Calculated properties

Y2TeO6 (P212121) by r2SCAN (remark: signs depend on the cell's orientation) -> second-order non-linear optical coefficient d14 0.05 pm/V
Ag2InAlTe4 (I-4) by r2SCAN (remark: signs depend on the cell's orientation) -> second-order non-linear optical coefficient d14 -93.9 pm/V, second-order non-linear optical coefficient d31 -24.6 pm/V
Ag2HgSiSe3S (Cm) by r2SCAN (remark: signs depend on the cell's orientation) -> second-order non-linear optical coefficient d13 -62.6 pm/V, second-order non-linear optical coefficient d11 -60.4 pm/V, second-order non-linear optical coefficient d32 31.3 pm/V, second-order non-linear optical coefficient d31 -31.3 pm/V, second-order non-linear optical coefficient d12 -10.1 pm/V, second-order non-linear optical coefficient d33 -4.92 pm/V
InLaOSe2 (Aem2) by r2SCAN (remark: signs depend on the cell's orientation) -> second-order non-linear optical coefficient d32 9.92 pm/V, second-order non-linear optical coefficient d33 -8.84 pm/V, second-order non-linear optical coefficient d31 -1.56 pm/V
ordered In0.75Al0.25As (P-43m) by r2SCAN (remark: signs depend on the cell's orientation) -> second-order non-linear optical coefficient d14 100 pm/V
AgCr2O8Sc (I-4m2) by r2SCAN (remark: signs depend on the cell's orientation) -> second-order non-linear optical coefficient d31 -66.1 pm/V
BaGeO9Si3 (P-6c2) by r2SCAN (remark: signs depend on the cell's orientation) -> second-order non-linear optical coefficient d22 0.53 pm/V
germanium oxide (GeO2) (C2) by r2SCAN (remark: signs depend on the cell's orientation) -> second-order non-linear optical coefficient d23 1.67 pm/V, second-order non-linear optical coefficient d22 -1.15 pm/V, second-order non-linear optical coefficient d16 -0.49 pm/V, second-order non-linear optical coefficient d14 -0.37 pm/V
ordered CuIn0.5Al0.5Te2 (I-4) by r2SCAN (remark: signs depend on the cell's orientation) -> second-order non-linear optical coefficient d14 93.2 pm/V, second-order non-linear optical coefficient d31 -19.1 pm/V
BaP2Si2 (P4_2mc) by r2SCAN (remark: signs depend on the cell's orientation) -> second-order non-linear optical coefficient d33 58.0 pm/V, second-order non-linear optical coefficient d31 10.9 pm/V
CCs3O8V (Cm) by r2SCAN (remark: signs depend on the cell's orientation) -> second-order non-linear optical coefficient d31 2.37 pm/V, second-order non-linear optical coefficient d13 1.55 pm/V, second-order non-linear optical coefficient d11 1.26 pm/V, second-order non-linear optical coefficient d12 -1.22 pm/V, second-order non-linear optical coefficient d32 0.75 pm/V, second-order non-linear optical coefficient d33 0.30 pm/V
VRuAs (F-43m) by r2SCAN (remark: signs depend on the cell's orientation) -> second-order non-linear optical coefficient d14 23.4 pm/V
LaNb7O19 (P321) by r2SCAN (remark: signs depend on the cell's orientation) -> second-order non-linear optical coefficient d11 1.08 pm/V
BiO3Y (R3c) by r2SCAN (remark: signs depend on the cell's orientation) -> second-order non-linear optical coefficient d31 7.94 pm/V, second-order non-linear optical coefficient d33 6.25 pm/V, second-order non-linear optical coefficient d22 3.76 pm/V
YAgTe2 (P-421m) by r2SCAN (remark: signs depend on the cell's orientation) -> second-order non-linear optical coefficient d14 -0.88 pm/V
AsBePSn (Cc) by r2SCAN (remark: signs depend on the cell's orientation) -> second-order non-linear optical coefficient d32 -36.9 pm/V, second-order non-linear optical coefficient d31 36.3 pm/V, second-order non-linear optical coefficient d11 15.0 pm/V, second-order non-linear optical coefficient d13 2.20 pm/V, second-order non-linear optical coefficient d12 -2.04 pm/V, second-order non-linear optical coefficient d33 -0.49 pm/V
O6PtSrTe (P312) by r2SCAN (remark: signs depend on the cell's orientation) -> second-order non-linear optical coefficient d22 2.34 pm/V
ordered ZnSe0.75S0.25 (R3m) by r2SCAN (remark: signs depend on the cell's orientation) -> second-order non-linear optical coefficient d33 22.5 pm/V, second-order non-linear optical coefficient d22 15.4 pm/V, second-order non-linear optical coefficient d31 -10.4 pm/V
AgAlSeTe (Cc) by r2SCAN (remark: signs depend on the cell's orientation) -> second-order non-linear optical coefficient d32 26.1 pm/V, second-order non-linear optical coefficient d31 -25.0 pm/V, second-order non-linear optical coefficient d13 -11.3 pm/V, second-order non-linear optical coefficient d11 -8.88 pm/V, second-order non-linear optical coefficient d12 -4.32 pm/V, second-order non-linear optical coefficient d33 1.09 pm/V
MoSTe (R3m) by r2SCAN (remark: signs depend on the cell's orientation) -> second-order non-linear optical coefficient d33 93.5 pm/V, second-order non-linear optical coefficient d22 7.00 pm/V, second-order non-linear optical coefficient d31 -3.45 pm/V
GeKLaSe4 (P2_1) by r2SCAN (remark: signs depend on the cell's orientation) -> second-order non-linear optical coefficient d22 20.3 pm/V, second-order non-linear optical coefficient d16 -4.77 pm/V, second-order non-linear optical coefficient d23 -3.98 pm/V, second-order non-linear optical coefficient d14 -0.25 pm/V
ordered BaZr0.75Ti0.25O3 (I4mm) by r2SCAN (remark: signs depend on the cell's orientation) -> second-order non-linear optical coefficient d33 2.31 pm/V, second-order non-linear optical coefficient d31 1.37 pm/V
W7MoSe16 (P-6m2) by r2SCAN (remark: signs depend on the cell's orientation) -> second-order non-linear optical coefficient d22 2.37 pm/V
Mg4CdS5 (I-4m2) by r2SCAN (remark: signs depend on the cell's orientation) -> second-order non-linear optical coefficient d31 -3.27 pm/V
F12SrV2 (P-4m2) by r2SCAN (remark: signs depend on the cell's orientation) -> second-order non-linear optical coefficient d31 -0.42 pm/V
Ba2TiGe2O8 (P4bm) by r2SCAN (remark: signs depend on the cell's orientation) -> second-order non-linear optical coefficient d31 -3.28 pm/V, second-order non-linear optical coefficient d33 1.39 pm/V
LuO6Y3 (C2) by r2SCAN (remark: signs depend on the cell's orientation) -> second-order non-linear optical coefficient d23 0.19 pm/V, second-order non-linear optical coefficient d22 -0.12 pm/V, second-order non-linear optical coefficient d16 -0.10 pm/V, second-order non-linear optical coefficient d14 0.00 pm/V
Ba2FNbO9P2 (P2_1) by r2SCAN (remark: signs depend on the cell's orientation) -> second-order non-linear optical coefficient d22 0.90 pm/V, second-order non-linear optical coefficient d16 -0.54 pm/V, second-order non-linear optical coefficient d23 0.33 pm/V, second-order non-linear optical coefficient d14 0.10 pm/V
Mg3BiSb (P3m1) by r2SCAN (remark: signs depend on the cell's orientation) -> second-order non-linear optical coefficient d31 -7.48 pm/V, second-order non-linear optical coefficient d22 -4.76 pm/V, second-order non-linear optical coefficient d33 2.34 pm/V
GaPSSi (P3m1) by r2SCAN (remark: signs depend on the cell's orientation) -> second-order non-linear optical coefficient d33 -10.4 pm/V, second-order non-linear optical coefficient d22 7.48 pm/V, second-order non-linear optical coefficient d31 3.52 pm/V
Ba2HfTiO6 (P4mm) by r2SCAN (remark: signs depend on the cell's orientation) -> second-order non-linear optical coefficient d31 -4.48 pm/V, second-order non-linear optical coefficient d33 -1.78 pm/V
MgGeP2 (I-42d) by r2SCAN (remark: signs depend on the cell's orientation) -> second-order non-linear optical coefficient d14 62.7 pm/V